Compound & Symmetry & Functional & ρ(300 K) [micro-ohm cm] \\
\hline
MgNbB4 & P6/mmm & DFT-r2SCAN & 16 \\